Mg2In2Se4S in P-3m1 by r²SCAN+rVV10 -> mean Bader charge (Mg) 1.69 e, mean Bader charge (In) 1.12 e, mean Bader charge (Se) -0.99 e, mean Bader charge (S) -1.67 e